Task: estimate the r2SCAN result for the (110) facet of LiBiSi₂O₆ (space group No. 15).
Answer: ionisation energy 7.82 eV

Task: estimate the r²SCAN+rVV10 result for K₃Hg₄F₁₂ (space group No. 204).
Answer: ħω_p,a 1.89 eV, ħω_p,b 1.89 eV, plasma frequency ω_p along c 1.89 eV and largest principal value of the plasma frequency tensor 1.89 eV

Q: What does r2SCAN give for FeCo₈ (space group No. 139)?
A: The net magnetization is 1.94 μB/atom.

Q: What does r2SCAN give for Zr3CoSi3 (space group C2/m)?
A: The net magnetization is 0.00 μB/atom.

Task: estimate the r2SCAN result for the (10-14) facet of YZnPO (space group No. 166).
Answer: E_surf 0.68 J m⁻²

Experiment gives Bi2TeSe2 (R-3m) a formation enthalpy of -128 kJ/mol.
Task: estimate the r²SCAN+rVV10 result for Bi₂TeSe₂ (space group No. 62).
Answer: formation enthalpy -0.35 eV per atom

Q: What does G0W0@r²SCAN (with r²SCAN's spin-orbit coupling added) give for Mg₃ZnS₄ (space group No. 215)?
A: The calculated smallest direct gap from G0W0 with spin-orbit coupling is 4.96 eV and the calculated energy of the minimum direct gap above E_g in G₀W₀ with SO coupling is 0.00 eV.

Task: estimate the r2SCAN result for Ba2ZnAs2 (space group Ibam).
Answer: κ_ph,a (300 K, r2SCAN BTE) 1.39 W m-1 K-1, b-axis κ_l at room temperature obtained by solving the BTE with the r²SCAN functional 1.15 W m-1 K-1, κ_L along c at room temperature (r2SCAN-BTE) 1.76 W m-1 K-1, r2SCAN BTE mean free path Λ_50 at 50% thermal conductivity accumulation at room temperature 21.6 nm, directionally averaged lattice thermal conductivity κ_l at room temperature for a monoisotopic composition (Peierls–Boltzmann equation, r2SCAN) 1.44 W m-1 K-1 and four-phonon contribution to the total scattering rate of heat-carrying phonons at room temperature (BTE, r2SCAN) 5.7 %

Task: estimate the G0W0@r²SCAN result for Y₂SiCl₂ (space group No. 166).
Answer: G0W0 onset of fast impact ionisation for electrons 3.47 eV, calculated G0W0 band gap used for the impact ionization rates 0.49 eV, onset energy of fast impact ionization for holes (G0W0) 1.9 eV and G0W0 quasiparticle lifetime of electrons 15 eV above the conduction band minimum 0.46 fs

Task: estimate the strained cells' levels (r²SCAN, without spin-orbit coupling) result for AgZnGaS₃ (space group No. 8).
Answer: deformation potential constant for holes 2.2 eV

Q: What does r2SCAN give for LaFeRhGe2 (space group I-4m2)?
A: The volume per atom is 18.6 Å3/atom.

In the lab, YFeO3 (Pnma) shows a band gap of 2.6 eV (n-type).
Q: What does r²SCAN+U give for YFeO3 (space group R-3c)?
A: The calculated E_g (direct) is 2.74 eV.